Simulation summary

normal-density amorphous SiO$_{2}$ generated by bond switching, reaction Si-O + H2O → Si-OH + H-O of one molecule with one Si-O bond, via the lowest-energy TS located among the bonds studied by r2SCAN on r2SCAN+rVV10 geometries (remark: barely checked against measurements; the glass is a bond-switching model; probably about 0.2 eV too low, to judge by coupled cluster on molecules; the attacked bond doesn't fully break) → activation energy relative to the molecule's lowest-energy state next to the bond 0.89 eV
otherwise H-covered Si(001)-2×1 with rebonded SB steps, reaction H2S(g) → SH* + H* (dissociative adsorption) at two neighbouring rebonded atoms at a step's foot (bare Si and bare Si), 4.73 nm² cell by RPBE//r2SCAN+rVV10 (remark: r2SCAN+rVV10 missed its lab check on barriers; a lower path may exist; the saddle may be that of another motion) → ΔE‡ (from the adsorbed state) 0.02 eV, transition-state energy relative to the separated reactants -0.31 eV, reverse barrier 2.13 eV